| Formula | Space group | Functional | Remark | Energy of mixing from Ti2Zr2Se7Te and Ti2Mo2Se7Te in the Pm structure [meV/atom] |
|---|---|---|---|---|
| Ti₂ZrMoSe₇Te | Pm | r2SCAN+rVV10 | doubtful: the cell and its end members may not have kept one structure | 36.23 |